First-principles data

Calculations on CaI2 [R-3m] with HLE17 yield a computed smallest direct gap of 4.711 eV.
With MS1, we obtain for the (010) surface of Bi4S5Se [C2/m] (8.1 Å film) a computed smallest direct gap of 0.940 eV.